Calculated properties

(0001) surface of β-Si₃N₄ with NH₂ and NH coverages of 6.0 and 6.0 nm⁻², N atom (in F5H5HfN3W; bonded to W and Hf; accepting an H bond from N) of the adsorbed product of the step Hf-N-H* + WF6 → Hf-N-WF5* + HF (earlier: HfCl4 binds at N-H and loses Cl as HCl, then NH3 replaces the grafted group's Cl with NH2, releasing HCl (three times)), coverage 0.67 per nm² by HSE06 ΔSCF on r²SCAN+rVV10 geometries (remark: its lab check passed, but had no case like this; the product may have lower forms) -> N 1s BE (vs. E_vac of the adsorbate-free surface, one-point calibration to experiment) 400.67 eV, N 1s CLS relative to the substrate component 0.24 eV
(2×2)-O/Ru(0001) (0.25 ML, hcp hollow), N atom (bonded to 2 H and C, and to Ru of the surface; donating 2 H bonds to O) of intact adsorbed tBuNH2, coverage 0.99 per nm² by PBEsol ΔSCF on r²SCAN+rVV10 geometries (remark: its lab check passed, but had no case like this) -> N 1s BE (vs. EF, one-point calibration to experiment) 399.25 eV